Computed values

At the HSE06 level, tetragonal Mo5B2P [I4/mcm] shows a volume per atom of 12 Å³ per atom. According to PET-OMAD-S (machine-learned potential), tetragonal ordered Sn0.5Ge0.5Pb3 [P-42m] has a volume per atom of 38 Å³ per atom. At the rev-vdW-DF2 level, orthorhombic TaMoS4 [Amm2] shows a volume per atom of 19 Å³ per atom. According to PET-OMAD-S+D3(BJ) (machine-learned potential), monoclinic Be2Zn4TeSe5 [Cm] has a volume per atom of 21 Å³ per atom.